First-principles data

According to PBEsol ΔSCF on r²SCAN+rVV10 geometries, a Cl atom (bonded to Zr, and to 2 Ru of the surface) of intact adsorbed ZrCl4 on Ru(0001) with one hcp-bound O atom per four top-layer Ru atoms (2×2 periodicity) (surface coverage 0.99 nm⁻²) (remark: its lab check passed, but had no case like this) has a core-level Cl 2p3/2 binding energy (from the Fermi level, calibrated to one measured line) of 198.87 eV. According to PBEsol ΔSCF on r²SCAN+rVV10 geometries, a Cl atom (bonded to Si, and to Ni of the surface) of intact adsorbed Si2Cl6 on pristine (010) facet of Pnma NiSi (smallest lattice constant b) (surface coverage 0.89 nm⁻²) (remark: its lab check passed, but had no case like this; the thin slab distorts; the surface is metastable, as it has a lower form; at best metastable, as a reacted form is lower) has a core-level Cl 2p3/2 binding energy (from the Fermi level, calibrated to one measured line) of 200.35 eV. According to HSE06 ΔSCF on r²SCAN+rVV10 geometries, a Cl atom (in AlCl2; bonded to Al; Cl-Al 2.07 Å) of reacted AlCl3 (split into AlCl2F (with F from the slab, on F) and Cl (on Si)) on F/Si(100)-(2×1) (1 ML, one F per dimer atom) (surface coverage 0.85 nm⁻²) (remark: its lab check passed, but had no case like this; other products may be lower) has a core-level Cl 2p3/2 binding energy (from the vacuum level of the adsorbate-free surface, calibrated to one measured line) of 205.16 eV. At the PBEsol ΔSCF on r²SCAN+rVV10 geometries level, a Cl atom (in Cl3Hf; bonded to Hf; Cl-Hf 2.33 Å) of reacted HfCl4 (split into Cl3Hf (on F and O) and Cl (on Al)) on a-Al2O3 with F coverage of 7.2 nm⁻² (surface coverage 0.90 nm⁻²) (remark: its lab check passed, but had no case like this; one small patch, and a learned potential made the glass; the surface is metastable, as it has a lower form; other products may be lower) shows a core-level Cl 2p3/2 binding energy (from the vacuum level of the adsorbate-free surface, calibrated to one measured line) of 205.31 eV. According to r²SCAN ΔSCF on r²SCAN+rVV10 geometries, a Cl atom (bonded to Hf; accepting an H bond from O; one of 4 alike) of intact adsorbed HfCl4 on (101) face of alpha-cristobalite SiO2 with 2.4 O-bound trimethylsilyl groups and 2.4 OH groups per square nanometre (surface coverage 0.61 nm⁻²) (remark: its lab check passed, but had no case like this; one of several forms of this termination) has a core-level Cl 2p3/2 binding energy (from the vacuum level of the adsorbate-free surface, calibrated to one measured line) of 204.11 eV. According to PBEsol ΔSCF on r²SCAN+rVV10 geometries, a Cl atom (in Cl3Hf; bonded to Hf; accepting an H bond from O; one of 3 alike) of the adsorbed product of the step O-H* + HfCl4 → O-HfCl3* + HCl on hydroxylated (111)-oriented MgO slab with 13.1 bridged OH groups per nm² (surface coverage 1.09 nm⁻²) (remark: its lab check passed, but had no case like this; the product may have lower forms) has a core-level Cl 2p3/2 binding energy (from the vacuum level of the adsorbate-free surface, calibrated to one measured line) of 201.38 eV. According to r²SCAN ΔSCF on r²SCAN+rVV10 geometries, a Cl atom (bonded to W, and to Ru of the surface; one of 4 alike) of intact adsorbed WCl5 on bare, unpassivated (110) RuAl (surface coverage 1.00 nm⁻²) (remark: its lab check passed, but had no case like this; at best metastable, as a reacted form is lower; may include a change of magnetic state) has a core-level Cl 2p3/2 binding energy (from the Fermi level, calibrated to one measured line) of 198.54 eV. At the PBEsol ΔSCF on r²SCAN+rVV10 geometries level, a Cl atom (bonded to Hf, and to Mo of the surface; one of 3 alike) of intact adsorbed HfCl4 on clean (110) surface of molybdenum (surface coverage 0.89 nm⁻²) (remark: its lab check passed, but had no case like this) shows a core-level Cl 2p3/2 binding energy (from the Fermi level, calibrated to one measured line) of 199.09 eV. At the HSE06 ΔSCF on r²SCAN+rVV10 geometries level, a Cl atom (bonded to Si; accepting an H bond from N; one of 2 alike) of intact adsorbed SiCl4 on a-Si3N4 with 4.3 NH2/nm² and 4.3 NH/nm² (surface coverage 0.86 nm⁻²) (remark: its lab check passed, but had no case like this; one small patch, and a learned potential made the glass; the surface is metastable, as it has a lower form; a bond of the surface opens) shows a core-level Cl 2p3/2 binding energy (from the vacuum level of the adsorbate-free surface, calibrated to one measured line) of 203.27 eV. According to HSE06 ΔSCF on r²SCAN+rVV10 geometries, a Cl atom (in Cl4HOSi2; bonded to Si; one of 4 alike) of the adsorbed product of the step O-Si(SiCl3)Cl2* + H2O → O-Si(SiCl3)Cl(OH)* + HCl (earlier: Si2Cl6 binds at O-H and loses Cl as HCl; SiCl3 = trichlorosilyl) on InGaZnO4 (amorphous, 6.9 surface OH per nm²) (surface coverage 0.86 nm⁻²) (remark: its lab check passed, but had no case like this; one small patch, and a learned potential made the glass; the surface is metastable, as it has a lower form; the product may have lower forms) has a core-level Cl 2p3/2 binding energy (from the vacuum level of the adsorbate-free surface, calibrated to one measured line) of 205.19 eV. At the PBEsol ΔSCF on r²SCAN+rVV10 geometries level, a Cl atom (in ClMoO2; bonded to Mo) of the adsorbed product of the step MoO2Cl2 → MoO2Cl* + Cl* on bare monoclinic HfO2(-111) (coverage 0.76 per nm²) (remark: its lab check passed, but had no case like this; the product may have lower forms) shows a core-level Cl 2p3/2 binding energy (from the vacuum level of the adsorbate-free surface, calibrated to one measured line) of 204.91 eV. According to HSE06 ΔSCF on r²SCAN+rVV10 geometries, a Cl atom (bonded to O of the surface) of reacted Cl2 (split into Cl (on O) and Cl (on Zr)) on bare monoclinic-phase ZrO2 (-111) substrate (surface coverage 0.75 nm⁻²) (remark: its lab check passed, but had no case like this; other products may be lower; less sure, as electrons probably drifted into a level that the hole pulls down) has a core-level Cl 2p3/2 binding energy (from the vacuum level of the adsorbate-free surface, calibrated to one measured line) of 205.88 eV. According to RPBE ΔSCF on r²SCAN+rVV10 geometries, a Cl atom (in CH3Cl2Si; bonded to Si, and to Ir of the surface) of reacted SiMeCl3 (split into CH3Cl2Si (on Ir) and Cl (on Ir)) on clean (111) surface of iridium (surface coverage 0.98 nm⁻²) (remark: its lab check passed, but had no case like this; other products may be lower) has a core-level Cl 2p3/2 binding energy (from the Fermi level, calibrated to one measured line) of 198.84 eV. At the PBEsol ΔSCF on r²SCAN+rVV10 geometries level, a Cl atom (bonded to Si and Co of the surface) of reacted SiHCl3 (split into Cl2Si (on Co and Si), H (on Si) and Cl (on Co and Si)) on clean Si-Co-Si trilayer-terminated CoSi2(111) (surface coverage 0.91 nm⁻²) (remark: its lab check passed, but had no case like this; other products may be lower) shows a core-level Cl 2p3/2 binding energy (from the Fermi level, calibrated to one measured line) of 198.88 eV. According to PBEsol ΔSCF on r²SCAN+rVV10 geometries, a Cl atom (bonded to Si) of intact adsorbed SiCl4 on clean (111) surface of rhodium (surface coverage 1.01 nm⁻²) (remark: its lab check passed, but had no case like this; at best metastable, as a reacted form is lower; a charge-transfer final state, so the main line may lie higher) has a core-level Cl 2p3/2 binding energy (from the Fermi level, calibrated to one measured line) of 200.47 eV. According to PBEsol ΔSCF on r²SCAN+rVV10 geometries, a Cl atom (bonded to Al of the surface) of reacted HCl (split into Cl (on Al) and H (on Al)) on bare Al(111) (coverage 0.91 per nm²) (remark: its lab check passed, but had no case like this; other products may be lower) has a core-level Cl 2p3/2 binding energy (from the Fermi level, calibrated to one measured line) of 198.17 eV.